Simulation summary

Ba2Zn2Ga2Cr7Sn2O22 (No. 164) | r²SCAN+U | average self-force constant of Ba 81 N/m | average self-force constant of Zn 163 N/m | average self-force constant of Ga 365 N/m | average self-force constant of Cr 390 N/m | average self-force constant of Sn 376 N/m | average self-force constant of O 224 N/m
Sr2Cu2S3 (No. 12) | r²SCAN with spin–orbit coupling (remark: The undoped crystal's own electrons and holes change the coefficient by 10 μV/K or more up to 10¹⁸ per cm³ at 900 K, and the second set's often at heavier doping and lower temperature too. Those values hang on the gap, and on giving electrons and holes the same relaxation time. r2SCAN usually makes a gap too narrow. HSE06 gives these bands a gap of 1.84 eV) | intrinsic thermopower along the most conductive direction at 600 K -110 μV K⁻¹ | intrinsic thermopower along the most conductive direction at 900 K -39 μV K⁻¹ | intrinsic S at T = 600 K along the principal axis with the second-largest σ -965 μV K⁻¹ | intrinsic S at T = 900 K along the principal axis with the second-largest σ -683 μV K⁻¹ | Seebeck coefficient α without doping (third most conductive axis, T = 600 K) -143 μV K⁻¹ | Seebeck coefficient α without doping (third most conductive axis, T = 900 K) -172 μV K⁻¹
ordered Mg0.5Cd0.5Se (No. 26) | r²SCAN and r²SCAN+rVV10 | static relative permittivity 7.9
α-SnS (No. 62) | r²SCAN+rVV10 | rms atomic displacement of tin per Cartesian direction at 0 K 0.045 angstrom | rms atomic displacement of sulfur per Cartesian direction at 0 K 0.056 angstrom
GdCo3B2 (No. 191) | r2SCAN | square root of the c-axis mean-square displacement (MSD) of Gd at 298 K 0.054 angstrom | rms displacement of Gd perpendicular to c at 298 K 0.070 angstrom | square root of the c-axis mean-square displacement (MSD) of Co at 298 K 0.067 angstrom | rms displacement of Co perpendicular to c at 298 K 0.055 angstrom | square root of the c-axis mean-square displacement (MSD) of B at 298 K 0.065 angstrom | rms displacement of B perpendicular to c at 298 K 0.072 angstrom
ZnO (No. 186), at 300 K | r2SCAN | lattice thermal conductivity along the a axis 37 W/mK | κ_lat (b axis) 37 W/mK | c-axis lattice thermal conductivity 37 W/mK; vs experiment: ZnO (wurtzite, P63mc): thermal conductivity 60 W/(m K) (in the basal plane), thermal conductivity 69 W/(m K) (along c)
Ag2Zn2F7 (No. 227) | r2SCAN (remark: has imaginary modes; may be too low, without LO-TO splitting) | largest phonon frequency in the Brillouin zone 512 cm⁻¹
InVO2(SeO3)2 (No. 6), p-type carriers | r²SCAN with spin–orbit coupling | Seebeck coefficient (1e+18 cm⁻³ doping, 300 K) 615 μV K⁻¹ | Seebeck coefficient (1e+19 cm⁻³ doping, 300 K) 417 μV K⁻¹ | Seebeck coefficient (1e+20 cm⁻³ doping, 300 K) 225 μV K⁻¹ | Seebeck coefficient (1e+21 cm⁻³ doping, 300 K) 70 μV K⁻¹